Crystal, Case, Theory, Remark, Result
"hydroxylated monoclinic HfO2(-111), with 2.3 terminal OH, 2.3 bridging OH and 2.3 H2O per nm²", "reaction O-H* + AlCl3 → O-AlCl2* + HCl (first ligand exchange), calculated in a cell of 1.31 square nanometers", transition-state theory on RPBE//r2SCAN+rVV10, r2SCAN+rVV10 missed its lab check on barriers; other bonds change too, lg(k/s⁻¹) for passage over the barrier from the adsorbed state at 100 °C 8.2; lg(k/s⁻¹) for passage over the barrier from the adsorbed state at 200 °C 9.1; lg(k/s⁻¹) for passage over the barrier from the adsorbed state at 300 °C 9.8; lg(k/s⁻¹) for passage over the barrier from the adsorbed state at 400 °C 10.2
"hydroxylated (101) surface of α-cristobalite SiO2, 4.9 OH nm⁻², all single silanols", "reaction O-H* + Ni(dmamp)2 → O-Ni(dmamp)* + Hdmamp (first ligand exchange; dmamp = 1-dimethylamino-2-methyl-2-propoxo), cell cross-section 1.63 nm² parallel to the surface", transition-state theory on RPBE//r2SCAN+rVV10, r2SCAN+rVV10 missed its lab check on barriers; a higher saddle may lie on the way; a lower path may exist; a spin crossing wasn't calculated, common logarithm of the rate constant in s⁻¹ for the adsorbed reactant to cross the barrier at 100 °C -0.4; common logarithm of the rate constant in s⁻¹ for the adsorbed reactant to cross the barrier at 200 °C 2.5; common logarithm of the rate constant in s⁻¹ for the adsorbed reactant to cross the barrier at 300 °C 4.3; common logarithm of the rate constant in s⁻¹ for the adsorbed reactant to cross the barrier at 400 °C 5.6
"otherwise clean Si(001)-2×1, with its top layer of Ge", "reaction C3H7* → H* + C3H6(g) (β-hydride elimination; the group's β H atom goes to a surface Ge atom that is two bonds from its site) at the two atoms of one dimer (Ge-C3H7 and Ge-H), 2.36 nm² cell", transition-state theory on RPBE//r2SCAN+rVV10, "not checked against measurements; a spin crossing wasn't calculated; a state with two lone dangling bonds may have a lower, spin-polarized form", log10 of the first-order rate constant for barrier crossing in 1/s at 400 °C 2.2; log10 of the first-order rate constant for barrier crossing in 1/s at 600 °C 4.6; log10 of the first-order rate constant for barrier crossing in 1/s at 800 °C 6.2; log10 of the first-order rate constant for barrier crossing in 1/s at 1000 °C 7.3